Simulation summary

[r²SCAN] Hf4CoP (P321): volumetric mass density = 12.39 g/cc, formation energy ΔE_cp relative to the most competing phases = 163 meV per atom, cohesive energy = 6.14 eV/atom, total DOS at the Fermi energy = 0.74 per eV per atom
[r²SCAN] elpasolite Rb2NaYF6: enthalpy of formation = -3.58 eV/atom
[r2SCAN+rVV10] B8Se12S3I6 (P-6c2): V/N = 29.7 Å³/atom
[GGA-PBE] RbKTe (P4/nmm): enthalpy of formation = -1.00 eV/atom
[r2SCAN+D4] Si2H6ICl (Cm): net magnetic moment μ = 0.00 Bohr magnetons per atom
[PBE against the same mixture] Pb2Th3O8 (I4/mmm), compare: mixture: PBE decomposition energy E_d (compound minus competing-phase mixture) = 20 meV per atom
[the free ion's multiplets] Rb2NaGdCl6 (P2_1/c): μ_eff (free f ion, 300 K) = 7.9 Bohr magnetons
[r²SCAN] Ra2LaTaO6 (C2/m): volumetric mass density = 8.60 g/cc, formation energy ΔE_cp relative to the most competing phases = -46 meV per atom, cohesive energy = 6.51 eV/atom
[r2SCAN+U+rVV10] FeMoCl4 (I4/m): calculated direct band gap = 3.13 eV
[r²SCAN] CeRhAs (I4_1md): enthalpy of formation = -1.23 eV/atom
[PBE+U] 2H-barium manganite (P6_3/mmc): volumetric mass density = 5.64 g/cc [expt.: BaMnO3 (β, hexagonal, P63/mmc): density 6.07 g/cm³ (pycnometry)]
[r2SCAN+rVV10] Ra2P2S6 (P2_1/c): V/N = 26.3 Å³/atom
[r2SCAN+rVV10] NbPb7S2 (P-6m2): net magnetic moment μ = 0.00 Bohr magnetons per atom
[r2SCAN+rVV10] monoclinic FeNbO4 (P2/c): enthalpy of formation = -2.39 eV/atom
[GGA-PBE] LiNbO3 (LN) (R-3c): enthalpy of formation = -2.52 eV/atom [expt.: LiNbO3 (R3c): formation enthalpy -1338 kJ/mol]
[r²SCAN] Li7Mn5As6 (C222): largest atom-resolved magnetic moment = 4.15 Bohr magnetons, magnetization = 0.50 T, abs(P(E_F)) = 100 %, energy of the lowest non-ferromagnetic order relative to the ferromagnetic state = -206.5 meV per magnetic atom
[r2SCAN+U] CrTiF6 (P-1): net magnetic moment μ = 0.00 Bohr magnetons per atom
[HSE06] CsVO3 (caesium metavanadate) (Imma): calculated direct band gap = 4.57 eV
[r2SCAN+rVV10] SiPNCl6 (P-1): V/N = 24.1 Å³/atom
[r²SCAN] BaCu2TiSe4 (P2/c): orientationally averaged coefficient of linear thermal expansion α_L at 300 K from fully quasiharmonic r²SCAN calculations = 17.4 10⁻⁶/K, r²SCAN fraction of the positive part of CTE(300 K) compensated by modes with γ_i < 0 = 0.0 %
[r2SCAN+U] MnFeO(AsO4) (C2/c): largest atom-resolved magnetic moment = 4.22 Bohr magnetons, magnetization = 0.00 T, energy of the lowest non-ferromagnetic order relative to the ferromagnetic state = -90 meV per magnetic atom
[r²SCAN] wurtzite mercuric telluride: calculated band-gap energy = 0.00 eV [expt.: HgTe (zincblende, F-43m): band gap 0.0 eV (298 K, zero-gap, direct)]
[r2SCAN+U+rVV10] MoCl3 (Fddd): largest atom-resolved magnetic moment = 2.13 Bohr magnetons, magnetization = 0.00 T, energy of the lowest non-ferromagnetic order relative to the ferromagnetic state = -16 meV per magnetic atom
[HSE06+D3] BiZnO2Cl (P2_1/m): calculated band-gap energy = 4.62 eV